Calculated properties

hydroxylated monoclinic HfO2(-111), with 2.3 terminal OH, 2.3 bridging OH and 2.3 H2O per nm², surface Hf atom (bonded to 6 O; 2.1 Å below the surface's top heavy atom; one of 3 alike) | r2SCAN+rVV10 | min. Hf-O bond distance: 1.98 Å | max. Hf-O bond distance: 2.18 Å